{"formula": "Cr3GeN", "sg": "P-421m, No. 113", "xc": "DFT (PBEsol)", "ρ_calc [g/cm3]": 7.45, "signed distance to the hull of all other phases (positive above) [meV atom⁻¹]": 22, "electronic density of states at the Fermi level N(EF) [per eV per atom]": 0.78}
{"formula": "O16RhSn11Sr4", "sg": "P1, No. 1", "xc": "r2SCAN meta-GGA", "ρ_calc [g/cm3]": 5.78, "signed distance to the hull of all other phases (positive above) [meV atom⁻¹]": 208, "cohesive energy (E_coh) [eV/atom]": 4.67}
{"formula": "ZnAs2", "sg": "I4122", "xc": "r2SCAN+rVV10", "ρ_calc [g/cm3]": 5.65, "signed distance to the hull of all other phases (positive above) [meV atom⁻¹]": 66, "cohesive energy (E_coh) [eV/atom]": 2.73, "measured": "ZnAs2 (P21/c): density = 5.08 g/cm³"}
{"formula": "Fe2Se3V", "sg": "Pmmn, No. 59", "xc": "r2SCAN+rVV10", "ρ_calc [g/cm3]": 5.45, "signed distance to the hull of all other phases (positive above) [meV atom⁻¹]": 101, "cohesive energy (E_coh) [eV/atom]": 4.34, "electronic density of states at the Fermi level N(EF) [per eV per atom]": 0.30}
{"formula": "Ti5In2Sb", "sg": "I4/mmm", "xc": "r2SCAN meta-GGA", "ρ_calc [g/cm3]": 6.70, "signed distance to the hull of all other phases (positive above) [meV atom⁻¹]": 12, "cohesive energy (E_coh) [eV/atom]": 4.19, "electronic density of states at the Fermi level N(EF) [per eV per atom]": 0.80}
{"formula": "CuKTe", "sg": "P63/mmc, No. 194", "xc": "r2SCAN meta-GGA", "ρ_calc [g/cm3]": 4.45, "signed distance to the hull of all other phases (positive above) [meV atom⁻¹]": -4, "cohesive energy (E_coh) [eV/atom]": 3.04}
{"formula": "Bi2InO6", "sg": "P321, No. 150", "xc": "r2SCAN meta-GGA", "ρ_calc [g/cm3]": 8.44, "signed distance to the hull of all other phases (positive above) [meV atom⁻¹]": 70, "cohesive energy (E_coh) [eV/atom]": 3.85, "electronic density of states at the Fermi level N(EF) [per eV per atom]": 0.20}
{"formula": "CdCu2GeSe2Te2", "sg": "Fmm2, No. 42", "xc": "r2SCAN+rVV10", "ρ_calc [g/cm3]": 5.92, "signed distance to the hull of all other phases (positive above) [meV atom⁻¹]": 30, "cohesive energy (E_coh) [eV/atom]": 3.28}
{"formula": "MnNi5", "sg": "Cmmm", "xc": "revTPSS", "ρ_calc [g/cm3]": 9.04, "electronic density of states at the Fermi level N(EF) [per eV per atom]": 0.79}
{"formula": "AgHg2InSe4", "sg": "Cm, No. 8", "xc": "r2SCAN+rVV10", "ρ_calc [g/cm3]": 6.93, "signed distance to the hull of all other phases (positive above) [meV atom⁻¹]": 29, "cohesive energy (E_coh) [eV/atom]": 2.61}
{"formula": "TiBi2", "sg": "I4/mcm", "xc": "r2SCAN meta-GGA", "ρ_calc [g/cm3]": 10.55, "signed distance to the hull of all other phases (positive above) [meV atom⁻¹]": -2, "cohesive energy (E_coh) [eV/atom]": 3.25, "electronic density of states at the Fermi level N(EF) [per eV per atom]": 0.31}
{"formula": "Al2MoZn", "sg": "I4/mmm, No. 139", "xc": "r2SCAN meta-GGA", "ρ_calc [g/cm3]": 6.11, "signed distance to the hull of all other phases (positive above) [meV atom⁻¹]": -20, "cohesive energy (E_coh) [eV/atom]": 3.87, "electronic density of states at the Fermi level N(EF) [per eV per atom]": 0.07}
{"formula": "Eu5Zr3S12", "sg": "P-62m", "xc": "r2SCAN meta-GGA", "ρ_calc [g/cm3]": 5.06, "signed distance to the hull of all other phases (positive above) [meV atom⁻¹]": -45, "cohesive energy (E_coh) [eV/atom]": 5.30, "electronic density of states at the Fermi level N(EF) [per eV per atom]": 0.94}
{"formula": "AsHfTi2", "sg": "P42/n, No. 86", "xc": "DFT (PBEsol)", "ρ_calc [g/cm3]": 8.44, "signed distance to the hull of all other phases (positive above) [meV atom⁻¹]": 72, "electronic density of states at the Fermi level N(EF) [per eV per atom]": 0.76}
{"formula": "Ba3FeNb2O9", "sg": "P-3m1, No. 164", "xc": "r2SCAN meta-GGA", "ρ_calc [g/cm3]": 6.44, "signed distance to the hull of all other phases (positive above) [meV atom⁻¹]": -4}
{"formula": "CsF4Zn", "sg": "P4/mmm, No. 123", "xc": "r2SCAN meta-GGA", "ρ_calc [g/cm3]": 4.67, "signed distance to the hull of all other phases (positive above) [meV atom⁻¹]": 22, "cohesive energy (E_coh) [eV/atom]": 3.30, "electronic density of states at the Fermi level N(EF) [per eV per atom]": 0.11}